DFT results

When an antimony-for-bismuth substitution (next to 6 Hf) in Hf3ZrBi2P2 (space group #156) (25% Sb substitution) is calculated with r2SCAN meta-GGA, the DOS within ~0.4 eV of EF is 0.295 states/eV per atom.